amorphous InGaZnO₄, O atom (neighbours Ga at 2.03 Å (which has 6 O), In at 2.12 Å (5 O), In at 2.18 Å (6 O), In at 2.50 Å (6 O)), pristine, quenched model 4, 1 eV broadening, energies calibrated against the measured ZnO peak by r²SCAN with half a core hole (remark: such values missed their lab check; a learned potential made the glass) → onset of the O K-edge absorption (where the cross-section reaches 0.25 Mb) 531.50 eV, centroid of the O K-edge absorption (over 528 to 548 eV) 538.55 eV, peak energy of the O K-edge absorption (1st of 4 peaks) 533.2 eV, peak energy of the O K-edge absorption (2nd of 4 peaks) 534.6 eV, peak energy of the O K-edge absorption (3rd of 4 peaks) 539.9 eV, peak energy of the O K-edge absorption (4th of 4 peaks) 546.9 eV